{"formula": "YSc2In2N5", "sg": "I4/mmm", "case": "(110) surface, 4.6 Å film", "xc": "PBEsol", "CBM depth below vacuum [eV]": 3.61}
{"formula": "Ca-Rh-Zn compound CaRhZn", "sg": "Pnma", "case": "(010) surface, film thickness 13.1 Å", "xc": "r2SCAN+rVV10", "remark": "doubtful: it includes the strain energy of another functional's geometry", "E_surf [J m-2]": 1.25}